formula  symmetry  functional  remark  ΔE_mix vs. Pnma SrZnO₂ and Pnma CaZnO₂ [meV atom⁻¹]
Ca₃O₈SrZn₄  No. 6  hybrid DFT (HSE06)  doubtful: it includes the strain energy of another functional's geometry  10.22